Calculated properties

Task: estimate the transition-state theory on r2SCAN+rVV10 result for a single Rh atom adsorbed at a close-packed step of Ag(100) (remark: this method missed its lab check on barriers; the adatom is metastable, as it's lower once it enters or rearranges the surface).
Answer: rate per path of descending the step by a hop (25 °C) 2.2e-08 s⁻¹, rate per path of descending the step by a hop (100 °C) 0.00026 s⁻¹, rate per path of descending the step by a hop (250 °C) 11 s⁻¹ and rate per path of descending the step by a hop (400 °C) 4200 s⁻¹

Q: What does r2SCAN+rVV10 give for the band of the symmetric C-H stretch of CH3 bonded to C (the lower in wavenumber of 2 such; one mode per cell) at the reacting site after the step ZnEt2 → ZnEt* + Et* on Ir(111) with no preadsorbed species (simulation cell of 1.0 nm²) (remark: the product may have lower forms)?
A: The mean length of the stretching bonds is 1.099 Å.

Task: estimate the LDA on r2SCAN+rVV10 geometries result for a polar Pca2_1 Hf0.5Zr0.5O2(001) slab between the (110) faces of two tungsten electrodes shorted together (8 cation planes thick, ordered alloy, bcc W strained to fit the film, abrupt single-domain model, polarization counted from cubic fluorite, with Sr in place of all the outermost cations and 1 O removed for each outermost cation at its top interface) (remark: not checked against measurements; such voltages were far off in lab checks, mostly with the wrong sign).
Answer: built-in voltage (top electron barrier minus bottom, at zero displacement field) -0.19 V

Task: estimate the HSE06-D3(BJ)//r2SCAN+rVV10 result for the etch step (*O)(*Si)(*SiCl)SiCl + Cl2(g) → (*O)(*SiCl)SiCl2 + *SiCl (Cl2 breaking the Si-Si back bond; O inserted in one of its back bonds) on Si(100)-(2×1), with one Cl on each dimer atom (1.18 nm² cell) (remark: not checked against measurements).
Answer: reaction energy (from the separated reactants to the product) -2.39 eV

Q: What does RPBE on r2SCAN+rVV10 geometries give for one Nb adatom on free-standing graphene with an alternating N,O rim-substituted divacancy (4 substituted sites) (remark: not checked against measurements; a trap on the path costs more to leave; leaving the opening costs more)?
A: The barrier to pass through the sheet from where it lands is 0.55 eV.

Task: estimate the HSE06 ΔSCF on r2SCAN+rVV10 geometries result for a Zr atom (in Cl3Zr; bonded to 3 Cl, and to Si of the surface) of the adsorbed product of the step Si-H* + ZrCl4 → Si-ZrCl3* + HCl on H:Si0.5Ge0.5(100)-(2×1) with both atoms of every dimer singly H-terminated (surface coverage 0.82 nm⁻²) (remark: its lab check passed, but had no case like this; one random arrangement of the alloy; its calibration, in a metal, may not carry over; the product may have lower forms; less sure, as electrons probably drifted into a level that the hole pulls down; less sure for a transition metal in a compound).
Answer: core-level Zr 3d5/2 binding energy (from the vacuum level of the adsorbate-free surface, calibrated to one measured line) 186.20 eV

Q: What does r²SCAN give for an O atom (bonded to 2 Ga and 1 Zn; 2.91 Å from the defect) at an O vacancy (charge 0; the missing O was bonded to 3 Ga; nearest metals Ga at 1.6 Å, Ga at 1.7 Å, Zn at 3.4 Å, Zn at 3.4 Å and Ga at 3.5 Å) in amorphous ternary oxide containing gallium and zinc in a mole ratio of 2 to 1 (remark: such values missed their lab check; a learned potential made the glass; includes a lasting rearrangement of the glass)?
A: The quadrupole coupling C_Q of ¹⁷O is -4.70 MHz and the field-gradient asymmetry η is 0.74.

Q: What does a mean-field microkinetic model on rev-vdW-DF2 (worse than guessing on published processes) give for thermal ALD of Ni on Ni(111) using nickelocene followed by O3 and then H2 (doses: 10 Pa for 2 s then 100 Pa for 10 s then 100 Pa for 10 s, with 5 s purges) (remark: this model missed its lab check; may miss an oxide, with no Hubbard U; the model has no sink for the precursor's carbon, so any that stays limits growth; no sign that the precursor is stable; the precursor may go on decomposing, so the real window may end far lower; the film may be impure; the window has gaps)?
A: The highest temperature of the ALD window (scanned from 50 to 400 °C) is 400 °C.

Task: estimate the HSE06 ΔSCF on r2SCAN+rVV10 geometries result for an N atom (in C3H8N; bonded to 2 C, and to Al of the surface) of reacted Hf(NEtMe)4 (split into C9H24HfN3 (on Al and N) and C3H8N (on Al)) on clean (10-10) surface of AlN (surface coverage 0.59 nm⁻²) (remark: not checked against measurements; other products may be lower).
Answer: core-level N 1s binding-energy shift (relative to N bonded to 2 C and Hf in gaseous Hf(NEtMe)4) -0.10 eV

Q: What does ωB97M-V//ωB97X-D3(BJ) give for the gas-phase dissociative ionization e⁻ + FeCpMe(CO)2 → FeCp(CO)2⁺ + CH3 + 2 e⁻ (remark: not checked against measurements)?
A: The thermochemical threshold energy at 0 K is 8.64 eV.

Task: estimate the r2SCAN on HSE06 geometries result for a pair made of chlorine incorporated on the oxygen sublattice and yttrium incorporated on the aluminum sublattice in α-Al2O3 (R-3c) (charge 0, spin 1/2, about C1 symmetry, nucleus: Al with 5 O at 1.78 to 2.03 Å and 1 Cl at 2.12 Å, 4.15 Å from the atom with the most spin) (remark: this charge is never the stable one).
Answer: quadrupole coupling eQVzz/h of ²⁷Al -6.87 MHz and net spin on the atom (in its Voronoi cell) 0.040 electrons

Task: estimate the r²SCAN result for the substitutional-interstitial Cu-O pair (Cu on the Rh site) in Rh (Fm-3m) (supercell with 108 lattice sites).
Answer: Cu-O distance (in the most stable configuration found) 1.84 Å

Task: estimate the G0W0@ωB97X-D3(BJ)//ωB97X-D3(BJ) result for gaseous WCp(CO)2 (name: dicarbonyl(cyclopentadienyl)tungsten) (remark: not checked against measurements; a ground state's spin is unsure).
Answer: binding energy of occupied level 25 (counted from the highest, with levels of like energy grouped) 23.2 eV, binding energy of occupied level 26 (counted from the highest, with levels of like energy grouped) 27.7 eV and binding energy of occupied level 27 (counted from the highest, with levels of like energy grouped) 33.5 eV

Task: estimate the PBEsol on r2SCAN+rVV10 geometries result for a free-standing (101) film of 6 cation layers cut from tetragonal (P42/nmc) ZrO2 (indexed on a 3.6 × 3.6 × 5.2 Å cell, bare, doped with 1 Ba for Zr and 1 O vacancy per 45 Å² cell, dopants in the outermost cation layer) (remark: the same calculation in r2SCAN+rVV10 missed its lab check; includes the doped film's leaving its phase with the dopants in the middle).
Answer: segregation energy from the film's middle (negative if favorable) -2.284 eV per Ba

Q: What does r²SCAN give for B-doped InSb (F-43m, 4.5×10²⁰ cm⁻³, 3.12% of In sites substituted) (neutral impurity under periodic boundary conditions, site-symmetry group -43m, cell constrained to the undoped r2SCAN+rVV10 lattice) (remark: not checked against measurements)?
A: The mean nearest-neighbor distance of B is 2.385 Å, the displacement of B from the lattice site is 0.00 Å and the mean nearest-neighbor distance of the replaced atom in the undoped host is 2.824 Å.

Task: estimate the rev-vdW-DF2//r2SCAN+rVV10 result for the reaction In* + F* + Hacnac(g) → In(acnac)* + HF(g) (acnac = 4-iminopent-2-en-2-olate) at a top In atom (originally bonded to 6 F) on InF3(01-12) (1.17 nm² cell) (remark: not checked against measurements).
Answer: reaction energy of the ligand's uptake -0.41 eV